Computed values

intermediate species in Zr–O bond rupture via F⁻ attack on ZrF3-OZr(OH)3 (a molecular model of ZrO2) in aqueous medium, 3 further explicit waters, etchant at 1 mol/L, a path on which the metal first binds the new group; at this point: with the bond whole and a new group other than water on the metal | B3LYP-D4/C-PCM | zirconium–oxygen separation along the bond to the leaving group: 2.189 Å
aqueous Zr(OH)3-OSi(OH)3, before any attack on the bond shown by the dash | B3LYP-D4/C-PCM | zirconium–oxygen separation along the bond to the leaving group: 1.992 Å
fourth transition state in the aqueous cleavage of the Zr-O bond of Zr(OH)3-OZr(OH)3 (a cluster model of ZrO2) by H2PO4⁻, 3 further explicit waters, etchant at 1 mol/L, a path on which the metal first binds the new group; at this point: Zr-O breaks | B3LYP-D4/C-PCM | zirconium–oxygen separation along the bond to the leaving group: 3.461 Å | magnitude of the imaginary wavenumber: 44 cm-1
fourth intermediate in the aqueous cleavage of the Zr-O bond of Zr(OH)3-OZr(OH)3 (a cluster model of ZrO2) by HF2⁻, 3 further explicit waters, etchant at 1 mol/L, a path on which the metal first binds the new group; at this point: with the bond whole and a new group other than water on the metal | B3LYP-D4/C-PCM | zirconium–oxygen separation along the bond to the leaving group: 2.506 Å
gaseous ZrO, name: zirconium monoxide | ωB97X-D3(BJ) (remark: a ground state's spin is unsure) | r(Zr-O): 1.710 Å
the third intermediate in the aqueous cleavage of the Zr-O bond of ZrF3-OZr(OH)3 (a cluster model of ZrO2) by HF2⁻, 3 further explicit waters, etchant at 1 mol/L, a path on which the metal first binds the new group; at this point: with the bond whole and a new group other than water on the metal | B3LYP-D4/C-PCM | zirconium–oxygen separation along the bond to the leaving group: 2.168 Å
first intermediate in the aqueous cleavage of the Zr-O bond of Zr(OH)3-OZr(OH)3 (a cluster model of ZrO2) by two HF, 3 further explicit waters, etchant at 1 mol/L, its parts already together, a path on which the metal first binds the new group; at this point: with the bond whole and a new group other than water on the metal | B3LYP-D4/C-PCM | zirconium–oxygen separation along the bond to the leaving group: 2.194 Å | length of the new Zr-F bond: 2.029 Å | angle of the new bond relative to the bond to the leaving group: 83 degrees
gaseous Zr(OiPr)3⁻, singlet, anion of: triisopropoxozirconium | ωB97X-D3(BJ) | center–ligand internuclear distance R(Zr–O): 1.964 Å | smallest angle between two Zr–O bonds at the same Zr atom: 120 degrees | widest angle at zirconium between two Zr–O bonds: 121 degrees